r2SCAN+rVV10 predicts that EtSH adsorbed on bare Ni(111) (coverage 1.20 per nm², intact) (remark: at best metastable, as a reacted form is lower in r2SCAN+rVV10) has a deformation energy of the surface of 0.11 eV, a deformation energy of the adsorbate of 0.03 eV, an interaction energy of the deformed adsorbate and surface of -1.57 eV and a nonlocal dispersion term of the adsorption energy of -0.39 eV.
r2SCAN with spin–orbit coupling predicts that MgGa2 (space group Pbam) (r2SCAN structure, axes c < a < b) has a ballistic conductance per area (across the (001) plane) of 0.520 ×10¹⁵ S/m², a ballistic conductance per area (across the (100) plane) of 0.388 ×10¹⁵ S/m², a ballistic conductance per area (across the (010) plane) of 0.266 ×10¹⁵ S/m², a ballistic conductance per area (across the (110) plane) of 0.379 ×10¹⁵ S/m², a ballistic conductance per area (across the (101) plane) of 0.500 ×10¹⁵ S/m² and a ballistic conductance per area (across the (011) plane) of 0.515 ×10¹⁵ S/m².
PBE0-D3(BJ)//ωB97X-D3(BJ) gives gaseous SnEt4 (name: tetraethyltin) (remark: not checked against measurements) a vertical ionization energy of 8.50 eV and an adiabatic ionization energy of 7.77 eV.
r2SCAN with spin–orbit coupling + Boltzmann transport with a constant mean free path predicts that SnAuLa (space group P6₃mc, No. 186) (relaxed using the r2SCAN functional) (remark: not checked against measurements; its Fermi surface is small, so slight doping could change this greatly) has a transverse orbital magnetoresistance Δρ/ρ (averaged over three axes, with field times mean free path at 100 T nm) of 2.7 %, a transverse orbital magnetoresistance Δρ/ρ (averaged over three axes, with field times mean free path at 1000 T nm) of 100 %, a longitudinal orbital magnetoresistance Δρ/ρ (averaged over three axes, with field times mean free path at 100 T nm) of 0.52 % and a longitudinal orbital magnetoresistance Δρ/ρ (averaged over three axes, with field times mean free path at 1000 T nm) of 10 %.
rev-vdW-DF2 predicts that the reaction AlH(CH2CHCH2)* → Al(CH2CHCH2)* + H* on Al/Ni-terminated NiAl(110) has a Al-H distance in the transition state (breaking bond) of 2.56 Å, a magnitude of the transition state's imaginary frequency (rigid slab) of 318 cm-1, a net Bader charge on the adsorbate in the transition state of 0.45 e and a zero-point correction to the forward barrier of -0.05 eV.
rev-vdW-DF2 predicts that CH2C(CH2)CO adsorbed on Ru(10-11) (remark: this method missed its lab check) has a formation energy (against CH4(g), H2O(g) and H2(g)) of 2.98 eV.
scalar-relativistic r2SCAN predicts that the silicon–osmium neutral-atom pair in isolation (lowest-energy state found, separate α and β spatial orbitals) (remark: spin-contaminated, so the true ground state's may differ) has a net number of unpaired spins (1.3 Å apart) of 0.00.
harmonic transition-state theory on RPBE//rev-vdW-DF2 predicts that the reaction Al(CH3CH(CH2)CH3)2* → Al(CH3CH(CH2)CH3)* + CH3CH(CH2)CH3* on Al-terminated γ-TiAl(110) (remark: no saddle, as the path falls straight to the products) has a log10 of the forward rate constant in s⁻¹ (200 °C) of 13.0, a log10 of the forward rate constant in s⁻¹ (300 °C) of 13.0, a log10 of the forward rate constant in s⁻¹ (400 °C) of 12.9 and a log10 of the backward rate constant in s⁻¹ (300 °C, per site at unit coverages) of 9.0.
r2SCAN+rVV10 gives the etch step (*Si)2(*SiH)SiH + Cl2(g) → (*Si)(*SiH)SiHCl + *SiCl (Cl2 breaking the Si-Si back bond) on dimer-reconstructed Si(100)-(2×1) surface with each dimer atom capped by one H (simulation cell with a 1.18 nm² cross-section parallel to the surface) (remark: other bonds change too; the saddle covers only part of the step) a zero-point correction to the activation barrier (from the adsorbed state) of -0.02 eV and a zero-point correction to the transition-state energy (relative to the separated reactants) of -0.01 eV.
HISS gives the •Ga≡N3 defect near the interface of SiO₂ on polar-face GaN (0.7 Å into the GaN from interface 1, the Ga face, (0001), of GaN against SiO2, total charge 0, reaction: Ga-H + H2O → Ga-OH + H2) (remark: one path at one site in one model; the molecule starts bonded to another atom; an end point may not be fully relaxed; more than one step, with one saddle converged; not checked against measurements) a forward barrier of 2.93 eV.
HSE06 gives Li and Ti co-doped wurtzite GaN (2.08% and 4.17% of cation sites, respectively) (cell and ions relaxed to zero stress, single Ga₄₅Ti₂LiN₄₈ SQS cell) (remark: this method missed its lab check) a calculated band gap (counting any defect levels) of 2.89 eV.
r2SCAN predicts that a C-on-Si antisite defect neighboring a H interstitial defect in 4H-SiC (4H polytype, charge -1, on the Si site with 4 C at 1.88 to 1.89 Å, atom: C with 3 Si at 1.78 Å, 1.6 Å from the defect) has a Bader charge of C (ground state) of -2.57 e and a change in the Bader charge of C (from the perfect crystal) of 0.16 e.